{"compound": "monoclinic Sn₄TiS₈Se₂", "space_group": "C2/m, #12", "system": "2D sheet, layer count 1", "method": "TM", "E_vac − E_VBM [eV]": 6.16}
{"compound": "hexagonal ZnWN₂ (zinc tungsten nitride)", "space_group": "P6₃/mmc, #194", "system": "(112̄0) surface plane, 4.3-Å-thick slab", "method": "HSE06 hybrid DFT", "E_vac − E_VBM [eV]": 4.36}
{"compound": "orthorhombic chromium antimony trisulfide(001) slab", "space_group": "Pnma, #62", "system": "6.3-Å-thick slab", "method": "r2SCAN+rVV10", "E_vac − E_VBM [eV]": 5.27}
{"compound": "orthorhombic RbSr₂TaO₅ (rubidium strontium tantalum oxide)", "space_group": "Immm, #71", "system": "(010) surface plane, 6.2-Å-thick slab", "method": "HSE06 hybrid DFT", "E_vac − E_VBM [eV]": 5.50}
{"compound": "Ga3Al2NP4", "space_group": "Cm", "system": "(010) surface, 3.7 Å film", "method": "r2SCAN meta-GGA", "E_vac − E_VBM [eV]": 6.12}
{"compound": "K2Sn3Te5", "space_group": "C2/m", "system": "(100) surface, 13.6 Å film", "method": "MS0", "E_vac − E_VBM [eV]": 3.84}
{"compound": "CsTlF2", "space_group": "C2/m", "system": "(001) surface, 10.8 Å film", "method": "mTASK", "E_vac − E_VBM [eV]": 5.45}
{"compound": "orthorhombic Hg₃STe₂(010) slab", "space_group": "Cmc2₁, #36", "system": "11.5-Å-thick slab", "method": "HISS", "E_vac − E_VBM [eV]": 5.81}
{"compound": "scheelite-type cesium pertechnetate(100) slab", "system": "9.0-Å-thick slab", "method": "r2SCAN meta-GGA", "E_vac − E_VBM [eV]": 7.54}
{"compound": "monoclinic YScIn₂N₄ (yttrium scandium indium nitride)", "space_group": "P2₁/m, #11", "system": "(010) surface plane, 8.3-Å-thick slab", "method": "DFT-LDA", "E_vac − E_VBM [eV]": 4.29}
{"compound": "monoclinic Rb₂CaZn₂Se₄ (rubidium calcium zinc selenide)", "space_group": "C2/m, #12", "system": "(010) surface plane, 4.1-Å-thick slab", "method": "BEEF-vdW", "E_vac − E_VBM [eV]": 4.66}
{"compound": "tetragonal PbCs₂Cl₂At₂(100) slab", "space_group": "I4/mmm, #139", "system": "5.7-Å-thick slab", "method": "DFT-LDA", "E_vac − E_VBM [eV]": 5.63}
{"compound": "monoclinic Sr₂SnS₃ (strontium tin sulfide)", "space_group": "C2/c, #15", "system": "(110) surface plane, 10.8-Å-thick slab", "method": "mTASK", "E_vac − E_VBM [eV]": 3.80}
{"compound": "In3AlP4", "space_group": "R-3m", "system": "(11-20) surface, 3.8 Å film", "method": "r2SCAN+D4", "E_vac − E_VBM [eV]": 4.73}
{"compound": "CaSn2Te3", "space_group": "P-3m1", "system": "(11-20) surface, 8.9 Å film", "method": "HISS", "E_vac − E_VBM [eV]": 4.93}
{"compound": "beta-TaNO(110) slab", "system": "3.5-Å-thick slab", "method": "HSE06 hybrid DFT", "E_vac − E_VBM [eV]": 6.37}